SiO2(101) (α-cristobalite, single SiOH: 4.9 nm⁻²), surface O atom (bonded to Si, and to Sn of the adsorbate; 0.4 Å below the adsorbate-free surface's top heavy atom) beside the adsorbed product of the step Sn-O-H* + HfCl4 → Sn-O-HfCl3* + HCl (earlier: SnCl4 binds at O-H and loses Cl as HCl, then H2O replaces the grafted group's Cl with OH, releasing HCl (three times)), θ = 0.61 nm⁻² by r²SCAN ΔSCF on r²SCAN+rVV10 geometries (remark: its lab check passed, but had no case like this; the product may have lower forms) => O 1s XPS binding energy referred to the vacuum level of the surface before adsorption and calibrated to a single measured peak 537.49 eV, XPS chemical shift of O 1s from the substrate component -0.48 eV, O 1s BE shift from the substrate line (initial-state part only) 0.11 eV, relaxation contribution to the O 1s chemical shift with respect to the substrate peak -0.59 eV
clean RuAl(110), Si atom (in ISi; bonded to I, and to 2 Ru of the surface) of reacted SiI4 (split into ISi (on Ru) and 3 × I (on Ru)), θ = 1.00 nm⁻² by PBEsol ΔSCF on r²SCAN+rVV10 geometries (remark: not checked against measurements; other products may be lower) => Si 2p3/2 CLS relative to Si coordinated to 4 I in an isolated SiI4 molecule, with the pre-adsorption surface work function added -4.17 eV
InGaZnO4 (R3m) with Ce on 25% of the In sites (3.1×10²¹ cm⁻³), crystal with Ga and Zn in separate layers, periodic array of neutral dopants, at the undoped r2SCAN lattice, site symmetry 3m by r2SCAN meta-GGA (remark: not checked against measurements) => interatomic distance from Ce averaged over its first nearest neighbors (1NN) 2.319 Å, displacement of the Ce atom from its ideal lattice site 0.04 Å, magnetic moment per dopant atom 0.80 Bohr magnetons, average nearest-neighbor distance of the replaced atom in the undoped crystal 2.188 Å
the gas-phase dissociation CF3OO → CF3O + O, parent molecule: trifluoromethylperoxyl radical by B2GP-PLYP-D3(BJ)//ωB97X-D3(BJ) (remark: not checked against measurements) => dissociation energy at 0 K 2.43 eV
H_i near the interfaces of Hf0.5Zr0.5O2 with a SiO2 interlayer on Si(001), 1.0 Å into Si, measured from interface 1, the upper (001) Si face in contact with SiO2, 2 Si bonds (q = +1), 1 Si bonds (q = -1) by HISS (remark: one site in one model; a lower state of another sort isn't counted; not converged with the cell's size; its depth differs with its charge; the same calculation in HSE06 missed its lab check) => U_eff = E(q+1) + E(q−1) − 2E(q) at q = 0 -0.75 eV
B1-MgO/B1-BeO (001) superlattice, 3/1 periodicity in cation planes, mechanically free, P21 space group, pseudocubic axes chosen so that a ≤ b by DFT (PBEsol) (remark: the same calculation in r2SCAN+rVV10 missed its lab check; functionals give different space groups) => soft phonon frequency for polarization along a 288 cm^-1, soft TO mode frequency for E ∥ b 302 cm^-1, frequency of the soft mode polarized along c 195 cm^-1, relative contribution of the soft mode to the lattice dielectric constant along a 0.14, soft-mode fraction of the ionic dielectric constant along b 0.13, fraction of the c-axis ionic permittivity due to the soft mode 0.28
individual Co atom on a free-standing 1H-WSe2 membrane with a hole of one W atom and the six Se atoms bonded to it, at its landing site by r²SCAN+rVV10 => Bader charge of Co 0.10 e, Hirshfeld magnetic moment of Co 2.23 Bohr magnetons, M_tot 1 Bohr magnetons, shortest Co–W interatomic distance 2.56 Å
gaseous Rh(dmae), name: (2-dimethylaminoethoxo)rhodium by B2GP-PLYP-D3(BJ)//ωB97X-D3(BJ) (remark: not checked against measurements; a ground state's spin is unsure) => adiabatic ionization energy (AIE) 6.17 eV, electron affinity (adiabatic) 0.46 eV, vertical detachment energy of the anion 0.59 eV